NiAl2 (space group I4/mmm) / RPBE / density of states within about 0.2 eV of the Fermi energy 0.271 states/eV per atom / ⟨vF⟩ 7.906 10⁵ m/s
Sc4IrCuAl2 (space group R-3m), (0001) in-plane biaxial strain of -1% / PBE / density of states within about 0.2 eV of the Fermi energy 0.598 states/eV per atom / energy difference ΔE with respect to the unstrained lattice 2.614 meV per atom / mean in-plane stress (negative in compression) -2.247 GPa